DFT results

Ni2AuIn2 in P3m1, Cd substituting for Au (6-fold site), 1 in 6 / r2SCAN / density of states within about 0.4 eV of the Fermi level 0.527 states/eV per atom